Task: estimate the r²SCAN result for scandium indium oxide (Sc6In2O) in Fm-3m.
Answer: elongation of the equilibrium crystal shape 1, flatness of the equilibrium crystal habit 1, area fraction of the dominant facet family in the Wulff shape 74 %, weighted surface energy γ̄ (Wulff shape) 1.143 J/m², nanoparticle formation energy (size 5 nm) -0.853 eV per atom and equilibrium morphology sphericity 0.92